Simulation summary

Within DFT (r2SCAN), Sb substituting for Si at the (211) twin boundary in C11b MoSi2 (most stable site, one solute atom per 0.85 nm²) is found to have a distance from the Sb solute to the nearest Si atom of 2.67 Å, a distance from the Sb solute to the nearest Mo atom of 2.73 Å, a Bader charge of the Sb solute of 0.00 e and a Sb solute Voronoi volume of 16.4 Å^3.

Sb substituting for Si at the coincidence interface of tetragonal MoSi2(110) with Si-terminated 3C-SiC(111) (most stable solute position, Γ = 1/0.71 atoms/nm², 4:9 interface supercell, twisted by 0.1°, SiC lattice strained -2% and -2.3%) was studied in DFT (r2SCAN) (remark: an idealized interface, with no sites tried inside the SiC), where its distance from the Sb solute to the nearest Si atom equals 2.47 Å, its distance from the Sb solute to the nearest Mo atom equals 2.66 Å, its distance from the Sb solute to the nearest C atom equals 3.33 Å, its Bader charge of the Sb solute equals -0.21 e, its Hirshfeld-projected local moment on the Sb impurity atom equals 0.00 μ_B and its Sb solute Voronoi volume equals 15.9 Å^3.